Computed values

clean RuAl(110) surface, surface Al atom (bonded to 6 Ru and 4 Al, and to Cl of the adsorbate; 0.1 Å below the adsorbate-free surface's top heavy atom; one of 3 alike) beside reacted Si2Cl6 (split into Cl3Si2 (on Ru) and 3 × Cl (on Al and Ru)), θ = 1.00 nm⁻² | r2SCAN+rVV10 (remark: other products may be lower) | shortest Al–Ru bond 2.51 angstrom | distance from Al to its farthest bonded Ru neighbor 2.69 angstrom | shortest Al–Al bond length 2.88 angstrom | longest Al–Al bond length 3.00 angstrom | Al–Cl(ads) bond length 2.33 angstrom